Simulation summary

With DFT-HSE06, we obtain for KAg₃Mn(CN)₆ (P312, #149) a calculated least direct gap of 3.24 eV.
Calculations on RbCeHgTe₃ (Cmcm, #63) with DFT-HSE06 yield a calculated least direct gap of 1.79 eV.
Calculations on SnV₄O₁₂ (C2, #5) with GW (G0W0 from r2SCAN) yield a calculated least direct gap of 4.95 eV, a quasiparticle weight at valence top of 0.72, a quasiparticle weight at conduction bottom of 0.75, a calculated band gap with spin-orbit coupling of 4.88 eV and a calculated least direct gap with spin-orbit coupling of 4.94 eV.
With DFT-HSE06, we obtain for K₂HfTe₃O₁₂ (R3̄m, #166) a calculated least direct gap of 3.94 eV, a calculated band gap with spin-orbit coupling of 3.48 eV and a calculated least direct gap with spin-orbit coupling of 3.94 eV.
Calculations on natrochalcite NaCu₂H₃S₂O₁₀ with r2SCAN+U yield a calculated least direct gap of 2.50 eV.
Calculations on CsRbCdBr₄ (Ama2, #40) with r2SCAN+rVV10 yield a calculated least direct gap of 4.05 eV.
Calculations on C₁₃H₂₂O₄ (P1̄, #2) with r2SCAN+rVV10 yield a calculated least direct gap of 5.80 eV.
Calculations on Li₂TlAsBr₆ (R3̄, #148) with DFT-HSE06 yield a calculated least direct gap of 3.08 eV, a calculated band gap with spin-orbit coupling of 2.73 eV and a calculated least direct gap with spin-orbit coupling of 2.73 eV.
With DFT-HSE06, we obtain for Cu2GaBSe4 (I-4) a calculated least direct gap of 2.11 eV and a calculated band gap with spin-orbit coupling of 2.08 eV.
With DFT-HSE06, we obtain for Rb₃Pb₂SnCl₉ (P3̄m1, #164) a calculated least direct gap of 2.12 eV, a calculated band gap with spin-orbit coupling of 1.11 eV and a calculated least direct gap with spin-orbit coupling of 1.11 eV.
With DFT-HSE06, we obtain for LaMnInSe₃ (Pnma, #62) a calculated least direct gap of 2.01 eV.
Calculations on CoMnP₂O₇ (P1, #1) with DFT-HSE06 yield a calculated least direct gap of 4.57 eV.
Calculations on RbTiVBr₆ (C2/c, #15) with DFT-HSE06 yield a calculated least direct gap of 2.23 eV.
With DFT-HSE06, we obtain for C₆H₈N₂O₂ (P1̄, #2) a calculated least direct gap of 4.65 eV and a calculated band gap with spin-orbit coupling of 4.50 eV.
Calculations on Ba₄AsPBr₂ (P2/m, #10) with DFT-HSE06 yield a calculated least direct gap of 1.76 eV and a calculated band gap with spin-orbit coupling of 1.74 eV.
With DFT-r2SCAN, we obtain for Al₂(HPO₃)₃ (P6₃/m, #176) a calculated least direct gap of 7.29 eV.